Simulation summary

According to r²SCAN with HSE06 band edges, Fe at an interstitial site (Feᵢ) in Al₇N₈Sc (Cm, #8) (atomically ordered alloy) (remark: a lower state may be missing; less sure for a partly filled d or f shell; the host's gap may be too narrow) has an E(1+/2+) - E_VBM of 2.65 eV, an E_CBM - E(1+/2+) of 2.70 eV, an E(0/1+) - E_VBM of 3.94 eV, an E_CBM - E(0/1+) of 1.40 eV, an E(1-/0) - E_VBM of 4.83 eV and an E_CBM - E(1-/0) of 0.51 eV.
According to r²SCAN, tetragonal HfO₂:Ce (P42/nmc, Ce at 6.25% of cations) (polar-phase (111) in-plane lattice, ε∥ = +3%, this phase in its lowest-energy epitaxial orientation, single quasirandom Hf₃₀Ce₂O₆₄ supercell) (remark: not checked against measurements; the tetragonal cell is distorted, and is tetragonal only on average) has an average ion-clamped dielectric constant ε∞ of 4.84.
At the HSE06 on r²SCAN+rVV10 geometries level, a parallel bilayer of PtSe2 on HfS2 in AbC AbC stacking (sites lettered from the bottom, anions in capitals, strained to a common lattice) (remark: not checked against measurements) shows a calculated bandgap of 1.05 eV.
At the PBEsol ΔSCF on r²SCAN+rVV10 geometries level, a C atom (bonded to H and 2 C; one of 3 alike) of intact adsorbed pyridine on (101) face of alpha-cristobalite (SiO₂) bearing 4.9 fluorine atoms per square nanometer (coverage 0.61 × 10¹⁴ cm⁻²) (remark: its lab check passed, but had no case like this) shows a C 1s BE (vs. E_vac of the adsorbate-free surface, one-point calibration to experiment) of 291.74 eV.
At the HSE06 (partly with r²SCAN force constants) + T-matrix and Boltzmann transport level, a K dopant on a Ga site (K_Ga) in gallium(III) arsenide (GaAs) (1E20 defects/cm3 of charge -2, K relaxes away from the ideal site, phonon scattering by carriers not included) (remark: the same calculation in r2SCAN missed its lab check on dopants that give free carriers; from a small supercell, whose images affect the defect strongly; rough, as an atom is too loosely held to be harmonic) shows a mean rate of pure mass-difference scattering of phonons by defects at 0.5 THz of 0.0020 ns⁻¹, a mean rate of pure mass-difference scattering of phonons by defects at 1 THz of 0.037 ns⁻¹, a mean rate of pure mass-difference scattering of phonons by defects at 1.5 THz of 0.25 ns⁻¹, a mean rate of pure mass-difference scattering of phonons by defects at 2 THz of 1.6 ns⁻¹, a mean rate of pure mass-difference scattering of phonons by defects at 3 THz of 11 ns⁻¹ and a mean rate of pure mass-difference scattering of phonons by defects at 4 THz of 1.9 ns⁻¹.
According to ωB97M-V//ωB97X-D3(BJ), the gas-phase dissociation MoF2Cl⁺ → MoF2⁺ + Cl (remark: not checked against measurements) has a 0 K dissociation energy of 3.56 eV.
At the r²SCAN ΔSCF on r²SCAN+rVV10 geometries level, a Si atom (bonded to N and 3 C; one of 2 alike) of intact adsorbed SiMe3(NHSiMe3) on bare cubic TaN(100), distorted (coverage 0.65 per nm²) (remark: not checked against measurements; the thin slab distorts; the surface is metastable, as it has a lower form; the slab is probably too thin, so it may be 0.4 eV off; at best metastable, as a reacted form is lower) shows an initial-state part of the Si 2p3/2 shift (relative to Si bonded to N and 3 C in gaseous SiMe3(NHSiMe3), after adding the adsorbate-free surface's work function) of 1.59 eV.
According to LAK + Boltzmann transport with a constant mean free path, Mg2Ni3Si (R-3m) (r2SCAN structure) (remark: the same calculation in r2SCAN missed its lab check; a component's sign depends on the scattering that is assumed; so anisotropic that a polycrystal's value can lie far from the mean) has an ordinary Hall effect (OHE) coefficient in a weak a-axis magnetic field at 295 K (negative for electrons) of 1.85 ×10⁻¹⁰ m³/C, an initial slope dρ_H/dB of the ordinary Hall resistivity at 295 K for B ∥ c (negative if electron-like) of 6.93 ×10⁻¹⁰ m³/C and a directional mean of the ordinary Hall coefficient for ωcτ ≪ 1 at 295 K (RH < 0 for electrons) of 3.54 ×10⁻¹⁰ m³/C.
At the r²SCAN level, wurtzite AlN with Sc on 41.7% of the cation sites ((0001) film at 0% biaxial strain, one quasi-random Al28Sc20N48 cell) (remark: not checked against measurements) shows a cell parameter a of 3.307 Å and a lattice constant c of 5.008 Å.
At the HSE06 level, Ni on Ga's site in wurtzite GaN (P63mc) (charge -1, spin 1, about C1 symmetry, nucleus: Ga with 4 N at 1.90 to 1.96 Å, 3.21 Å from the atom with the most spin) (remark: the isotropic part lacks core polarization) shows a ⁶⁹Ga isotropic hyperfine coupling of -9.70 MHz and an axial hyperfine coupling constant b of ⁶⁹Ga (with A∥ = a + 2b) of 0.65 MHz.
According to ωB97M-V//ωB97X-D3(BJ), the gas-phase dissociation Ga(dmae) → Ga + dmae (dmae: 2-dimethylaminoethoxo) (remark: not checked against measurements) has a bond dissociation energy (BDE) at 0 K of 4.39 eV.
At the PBE0-D3(BJ)//ωB97X-D3(BJ) level, gaseous AlF (name: aluminium monofluoride) shows a first vertical ionization energy of 9.65 eV and an adiabatic ionisation energy of 9.59 eV.
At the rev-vdW-DF2 on r²SCAN+rVV10 geometries level, one H2O molecule in amorphous SiN:H network in which H makes up 20% of the atoms (Si₄₄N₆₂H₂₆ cell) (remark: not checked against measurements; the glass is a bond-switching model; for the intact gas, which may also react with the glass) shows a ΔE_sol (free gas → lowest-energy site, negative if exothermic, median over 5 cells) of -0.65 eV.
At the rev-vdW-DF2 level, the reaction CHNC* → CH* + CN* on Mo(111) shows a TS N···C distance (bond cleavage) of 1.79 Å, a magnitude of the TS imaginary frequency with the slab atoms held fixed of 457 1/cm, a net Bader charge of the adsorbate at the transition state of -2.04 e and a ZPE correction to the forward barrier of -0.07 eV.
At the HSE06 on r²SCAN geometries level, a Ga atom (neighbours O at 1.83, 1.87 and 1.94 Å; H at 1.56 Å; nearest metal Zn at 2.85 Å; 1.56 Å from the defect) at an O vacancy holding two H (charge 0; as two H on metals; the missing O was bonded to 3 Ga; nearest metals Ga at 1.6 Å, Ga at 2.2 Å, Ga at 3.1 Å, Zn at 3.2 Å and Ga at 3.3 Å) in gallium zinc oxide (amorphous, 2 Ga per 1 Zn) (remark: such values missed their lab check; a learned potential made the glass) shows a ⁷¹Ga quadrupolar coupling constant C_Q of 26.9 MHz and a quadrupolar asymmetry parameter ηQ of 0.82.
At the r²SCAN+rVV10 level, the reaction O-AlEt2* + H2O → O-AlEt(OH)* + C2H6 (co-reactant's ligand exchange; following O-H* + AlEt3 → O-AlEt2* + C2H6; the grafted Al is bonded to one O and one OH of the surface) on amorphous InGaZnO₄ with an areal OH density of 6.9 groups/nm² (1.16 nm² surface cell) (remark: one patch of a glass that a learned potential made; the reference surface relaxed to a lower form) shows a lower bound on the magnitude of the imaginary frequency at the transition state of 944 1/cm.